When BaSr2Te3 (P-3m1, #164) is calculated with HSE06 with spin–orbit coupling, the ratio of electrical conductivity to relaxation time at 900 K without doping is 2.4e-05 ×10¹⁸ per Ω m s.
When Sr2In2Bi2P (C2/m, #12) is calculated with r2SCAN+rVV10, the luminous transmittance of a 10 nm thick film is 32 %.
When p-type carriers in TaNiTe5 (Cmcm, #63) is calculated with HSE06 with spin–orbit coupling, the Seebeck coefficient at 900 K and a carrier concentration of 1e+18 cm⁻³ is -5 μV/K, the Seebeck coefficient at 900 K and a carrier concentration of 1e+19 cm⁻³ is -5 μV/K and the Seebeck coefficient at 900 K and a carrier concentration of 1e+20 cm⁻³ is -5 μV/K.
When NiPd7 (Fm-3m, #225) is calculated with r2SCAN, the ΔE_hull is 16 meV/atom, the atomisation energy per atom is 4.16 eV atom⁻¹, the electronic DOS g(EF) is 1.14 per eV per atom, the bare linear specific-heat coefficient γb is 21.60 mJ/(mol K²) and the volumetric mass density is 11.44 g/cm³.